Q: What does ωB97X-D3(BJ) give for gaseous ZnMe(OSiH3)⁺ (doublet, cation of: methyl(siloxo)zinc)?
A: The Zn partial atomic charge (Hirshfeld) is 0.69 e, the Hirshfeld charge of the methyl ligand is -0.06 e, the Hirshfeld charge on the siloxo ligand is 0.38 e, the Hirshfeld spin population on the Zn atom is 0.02, the Hirshfeld spin population of the methyl group is 0.00 and the Hirshfeld spin population on the siloxo ligand is 0.98.